Simulation summary

In2Ga2S3Se (P3m1, No. 156) | PBE+D3(BJ) | unit-cell edge length a: 3.764 Å | length of lattice vector c: 15.99 Å
RbCdHg3As3 (Pmm2, No. 25) | DFT (PBE) | E_f: -0.04 eV atom⁻¹
V4Co4Sn3Si (P-43m, No. 215) | DFT (PBE) (remark: doubtful) | average high-frequency dielectric constant: 31.90 | static refractive index n(0) averaged over directions: 5.648
B2 MgSc, Mg_Sc^× center, cell size N_atoms = 32 | DFT-LDA | average DOS within approximately ±0.4 eV of the Fermi level: 1.067 states/eV per atom
MoNbAs2 (P-3m1, No. 164) | RPBE | average DOS within approximately ±0.2 eV of the Fermi level: 0.450 states/eV per atom | mean magnitude of the group velocity on the Fermi surface: 4.194 10⁵ m/s
Au2InSnBi2 (R3m, No. 160), (11-20) face, t_film = 9.4 Å | r2SCAN meta-GGA (remark: doubtful: it includes the strain energy of another functional's geometry) | surface energy σ: 0.45 J/m2
HfZrGeTiO8 (I-4, No. 82) | r²SCAN+D3(BJ)-ATM (remark: doubtful: the cell and its end members may not have kept one structure) | energy of mixing ΔE_mix (reference states: HfZr2TiO8 and HfGe2TiO8, both in space group I-4): 39.52 meV per atom
pyrite-type NiS2, (001) face, t_film = 8.3 Å | r2SCAN meta-GGA | work function Φ: 4.90 eV
VFe2Al (Fm-3m), neutral V-on-Fe antisite, 32-atom cell | DFT (PBEsol) | average DOS within approximately ±0.4 eV of the Fermi level: 0.415 states/eV per atom | near-EF spin polarization: -8.39 % | cell spin magnetic moment: 2.818 μ_B | largest local magnetic moment (spin contribution): 1.179 μ_B
Y2TaNbO8 (C2, No. 5), O_i^× center, 24-atom supercell, referenced to the pure elements | DFT (PBEsol) (remark: doubtful: it includes the strain energy of another functional's geometry) | E_f: 1.16 eV
HfTiGe2Si2 (C2) | PET-OMat-S (machine-learned potential) | K0: 122 GPa
eta2-AlCu (C2/m) | DFT (PBEsol) | E_f: -0.25 eV atom⁻¹; vs measured: formation enthalpy -9.8 kcal/mol (298 K)